Simulation summary

DD-PBE0 on HSE06 geometries predicts that Pt on Ga's site in zinc-blende GaP (F-43m) (charge +1, spin 1, about Cs symmetry) (remark: the ground state is unsure) has a total spin-up minus spin-down population of the Ga atoms of 0.28 electrons, a total spin-up minus spin-down population of the P atoms of 1.16 electrons and a total spin-up minus spin-down population of the Pt atoms of 0.56 electrons.